Calculations on interstitial Fe in zinc-blende GaAs (F-43m) (neutral, 2 unpaired electrons) with DFT-PBEsol yield a distance from Fe to Ga (the 4 nearest Ga) of 2.51 Å, a stretching force constant between Fe and Ga (the 4 nearest Ga) of 2.6 eV/Å², a distance from Fe to As (the 6 nearest As) of 2.85 Å and a stretching force constant between Fe and As (the 6 nearest As) of 0.6 eV/Å².